According to r2SCAN on PBEsol geometries, random substitution of tungsten by aluminum in WAl5 (space group P6322, No. 182) (6.2 per 100 lattice sites, or 38% of the W sites) has an approximate relative contribution of aluminum to the PDOS at EF of 47 % and an approximate relative contribution of tungsten to the PDOS at EF of 53 %.